Calculated properties

Ti3In [I4/mmm], +2% uniaxial strain along [001], other dimensions held | DFT (LDA) | frequency of the lowest Γ-point optical mode (negative values denote imaginary frequencies) 124.4 cm-1
LiCuGa2Se2S2 [C2], -2.4% biaxial strain parallel to (010) | DFT (PBEsol) | frequency of the lowest Γ-point optical mode (negative values denote imaginary frequencies) 69.51 cm-1